pair of neutral Ne and Sc atoms in vacuum, lowest electronic state obtained, classical binary collision, repulsive part of the potential only, energy in the centre-of-mass frame / scalar-relativistic LDA (remark: not checked against measurements) / momentum transfer cross-section σ_mt at a collision energy of 100 eV: 2.54 Å² / momentum transfer cross-section σ_mt at a collision energy of 300 eV: 1.36 Å² / momentum transfer cross-section σ_mt at a collision energy of 1000 eV: 0.651 Å² / momentum transfer cross-section σ_mt at a collision energy of 3000 eV: 0.270 Å²
pair of neutral Sn and La atoms in vacuum, lowest electronic state obtained, classical binary collision, repulsive part of the potential only, energy in the centre-of-mass frame / scalar-relativistic Hartree-Fock (remark: not checked against measurements) / momentum transfer cross-section σ_mt at a collision energy of 100 eV: 6.23 Å² / momentum transfer cross-section σ_mt at a collision energy of 300 eV: 3.84 Å² / momentum transfer cross-section σ_mt at a collision energy of 1000 eV: 2.14 Å² / momentum transfer cross-section σ_mt at a collision energy of 3000 eV: 1.14 Å²